Calculated properties

With r2SCAN+rVV10, we obtain for orthorhombic WF6 a cohesive energy per atom with spin-orbit coupling (SOC) of 4.81 eV per atom.
With r2SCAN meta-GGA, we obtain for Na3TiIr3S8 (R-3m) a cohesive energy per atom with spin-orbit coupling (SOC) of 4.31 eV per atom.
With r2SCAN+rVV10, we obtain for C10H12ClF6N4OPPtS (P-1) a cohesive energy per atom with spin-orbit coupling (SOC) of 4.61 eV per atom.
Calculations on the rubidium osmium chloride RbOsCl6 (R-3m) with r2SCAN+rVV10 yield a cohesive energy per atom with spin-orbit coupling (SOC) of 3.24 eV per atom.